Within r2SCAN+rVV10, C$_2$SO$_4$F$_4$ in P2$_1$/c is found to have a bulk elastic modulus of 11 GPa.